Simulation summary

Chevrel-phase PuMo6Se8 (R-3) by r²SCAN => E$_{f}$ -0.8 eV atom⁻¹
tetragonal PtRb$_{2}$H$_{2}$ (I4/mmm) by r2SCAN+rVV10 => 4p-projected electron count per Rb site in the occupied bands 6.0, mean energy of the filled rubidium 4p states measured from the valence band edge -10.58 eV, 5d-projected electron count per Pt site in the occupied bands 9.5, mean energy of the filled platinum 5d states measured from the valence band edge -0.31 eV, 1s-projected electron count per H site in the occupied bands 1.4, mean energy of the filled hydrogen 1s states measured from the valence band edge -2.51 eV